Computed values

LAK on r2SCAN geometries run on amorphous oxide with a metal composition of In:Ga:Zn = 1:3:6, Ga atom (bonded to 5 O; 3.89 Å from the defect) at interstitial H (charge -1; as H on metal; nearest metals Ga at 1.6 Å, Zn at 1.9 Å, Ga at 2.5 Å, Zn at 3.2 Å and Zn at 3.5 Å) (remark: such values missed their lab check; a learned potential made the glass; usually not the lowest form at this charge) finished: NQCC C_Q for Ga-71 = -18.1 MHz
LAK on r2SCAN geometries run on amorphous InGaZnO4, Ga atom (bonded to 4 O; 2.97 Å from the defect) at interstitial H (charge -1; as H on metal; nearest metals Zn at 1.7 Å, Zn at 1.8 Å, Ga at 3.0 Å, Ga at 3.0 Å and Zn at 3.2 Å) (remark: such values missed their lab check; a learned potential made the glass; usually not the lowest form at this charge) finished: NQCC C_Q for Ga-71 = 14.0 MHz
r2SCAN with semicore states run on amorphous oxide with a metal composition of In:Ga:Zn = 1:2:1, Ga atom (bonded to 5 O at 1.82 to 2.18 Å), defect-free quenched configuration #2 (remark: such values missed their lab check; a learned potential made the glass) finished: NQCC C_Q for Ga-71 = -32.9 MHz
HSE06 on r2SCAN geometries run on In-Ga-O in the amorphous phase (In:Ga at. ratio 1:1), Ga atom (neighbours O at 1.89, 1.89, 1.93 and 1.97 Å; H at 1.65 Å; nearest metal Ga at 3.00 Å; 1.65 Å from the defect) at interstitial H (charge -1; as H on metal; nearest metals Ga at 1.7 Å, Ga at 2.2 Å, In at 2.3 Å, In at 2.9 Å and Ga at 3.1 Å) (remark: such values missed their lab check; a learned potential made the glass; usually not the lowest form at this charge; includes a lasting rearrangement of the glass) finished: NQCC C_Q for Ga-71 = 23.8 MHz, quadrupolar asymmetry = 0.45
LAK on r2SCAN geometries run on amorphous oxide with a metal composition of In:Ga:Zn = 5:1:6, Ga atom (bonded to 4 O; 3.01 Å from the defect) at interstitial H (charge -1; as H on metal; nearest metals Zn at 1.7 Å, Zn at 1.8 Å, In at 2.6 Å, In at 2.9 Å and Ga at 3.0 Å) (remark: such values missed their lab check; a learned potential made the glass; usually not the lowest form at this charge; the sign means little, as η is near 1) finished: NQCC C_Q for Ga-71 = -19.1 MHz
LAK on r2SCAN geometries run on amorphous oxide with a metal composition of In:Ga:Zn = 2:2:1, Ga atom (bonded to 4 O at 1.79 to 1.89 Å), defect-free quenched configuration #4 (remark: such values missed their lab check; a learned potential made the glass) finished: NQCC C_Q for Ga-71 = -12.7 MHz
DFT-r2SCAN run on amorphous Ga-Zn oxide (Ga:Zn = 5:1), Ga atom (bonded to 5 O; 3.81 Å from the defect) at an O vacancy (charge +2; the missing O was bonded to 2 Ga and 2 Zn; nearest metals Ga at 2.2 Å, Ga at 2.4 Å, Zn at 2.5 Å, Zn at 2.7 Å and Ga at 3.0 Å) (remark: such values missed their lab check; a learned potential made the glass; includes a lasting rearrangement of the glass) finished: NQCC C_Q for Ga-71 = -11.0 MHz, quadrupolar asymmetry = 0.80
LAK on r2SCAN geometries run on amorphous oxide with a metal composition of In:Ga:Zn = 1:1:4, Ga atom (bonded to 5 O at 1.87 to 2.09 Å), defect-free quenched configuration #1 (remark: such values missed their lab check; a learned potential made the glass) finished: NQCC C_Q for Ga-71 = 21.7 MHz
HSE06 on r2SCAN geometries run on amorphous Ga2O3, Ga atom (bonded to 4 O at 1.84 to 1.87 Å), defect-free quenched configuration #3 (remark: such values missed their lab check; a learned potential made the glass; the sign means little, as η is near 1) finished: NQCC C_Q for Ga-71 = 9.8 MHz
HSE06 on r2SCAN geometries run on amorphous In-Ga-Zn oxide (In:Ga:Zn = 1:3:2), Ga atom (bonded to 4 O; 3.18 Å from the defect) at interstitial H (charge +1; as a hydroxyl; nearest metals Zn at 2.5 Å, In at 2.7 Å, Zn at 2.8 Å, Ga at 3.0 Å and Zn at 3.0 Å) (remark: such values missed their lab check; a learned potential made the glass) finished: NQCC C_Q for Ga-71 = -20.0 MHz
LAK on r2SCAN geometries run on Ga-Zn-O in the amorphous phase (Ga:Zn at. ratio 1:1), Ga atom (bonded to 4 O; 2.93 Å from the defect) at interstitial H (charge -1; as H on metal; nearest metals Zn at 1.6 Å, Ga at 2.2 Å, Ga at 2.4 Å, Ga at 2.9 Å and Ga at 3.0 Å) (remark: such values missed their lab check; a learned potential made the glass; usually not the lowest form at this charge) finished: NQCC C_Q for Ga-71 = 14.0 MHz
DFT-r2SCAN run on amorphous In-Ga-Zn oxide (In:Ga:Zn = 1:4:1), Ga atom (bonded to 5 O at 1.86 to 2.29 Å), defect-free, quenched sample 2 (remark: such values missed their lab check; a learned potential made the glass) finished: NQCC C_Q for Ga-71 = -20.3 MHz, quadrupolar asymmetry = 0.47
DFT-r2SCAN run on amorphous oxide with a metal composition of In:Ga:Zn = 4:2:3, Ga atom (bonded to 5 O; 2.76 Å from the defect) at interstitial H (charge +1; as a hydroxyl; nearest metals Ga at 2.4 Å, In at 2.7 Å, Ga at 2.8 Å, In at 2.8 Å and In at 2.8 Å) (remark: such values missed their lab check; a learned potential made the glass) finished: NQCC C_Q for Ga-71 = -21.1 MHz, quadrupolar asymmetry = 0.52
DFT-r2SCAN run on amorphous In-Ga-Zn oxide (In:Ga:Zn = 3:1:1), Ga atom (neighbours O at 1.85, 1.85 and 1.86 Å; H at 1.59 Å; nearest metal Ga at 3.22 Å; 1.59 Å from the defect) at an O vacancy holding one H (charge +1; as H on metal; the missing O was bonded to 2 In, 1 Ga and 1 Zn; nearest metals Ga at 1.9 Å, In at 2.4 Å, In at 2.5 Å, Zn at 2.6 Å and In at 3.4 Å) (remark: such values missed their lab check; a learned potential made the glass) finished: NQCC C_Q for Ga-71 = 10.9 MHz, quadrupolar asymmetry = 0.52
DFT-r2SCAN run on amorphous In-Ga oxide (In:Ga = 2:1), Ga atom (bonded to 4 O; 2.15 Å from the defect) at an O vacancy holding one H (charge -1; as H on metal; the missing O was bonded to 2 In and 1 Ga; nearest metals In at 1.4 Å, In at 1.9 Å, Ga at 2.2 Å, In at 3.4 Å and In at 3.4 Å) (remark: such values missed their lab check; a learned potential made the glass; metals trap two of the electrons, and in HSE06 such forms are almost never as stable as charge +1) finished: NQCC C_Q for Ga-71 = -8.0 MHz, quadrupolar asymmetry = 0.61